Simulation summary

CsTe [Pbam] by PBEsol (remark: doubtful) => average electronic part of the relative permittivity 6.047, zero-frequency electronic refractive index (directional average) 2.459
HgK$_2$Rb$_2$P$_2$ [R$\bar{3}$m] by PBEsol (remark: doubtful) => average electronic part of the relative permittivity 4.977, lattice thermal conductivity at 300 K, averaged over x, y and z 0.985 W/mK, κ$_{lat}$ ⊥ c at 300 K 0.956 W/mK, κ$_L$ along the c axis at 300 K 1.044 W/mK, average lattice thermal conductivity of the isotopically pure crystal at 300 K 0.987 W/mK, zero-frequency electronic refractive index (directional average) 2.231